First-principles data

Within DFT (r2SCAN), the complex formed by Hf-site Sc and an O vacancy defect in baddeleyite-type hafnium(IV) oxide (charge -1, on the O site with 4 Hf at 2.14 to 2.25 Å, atom: Hf with 6 O at 2.05 to 2.21 Å, 2.1 Å from the defect) (remark: the vacancy's electrons may be shared out unevenly) is found to have a ground-state partial charge on hafnium from Bader analysis of 2.05 e and a change in Hf Bader charge relative to the perfect crystal of -0.60 e.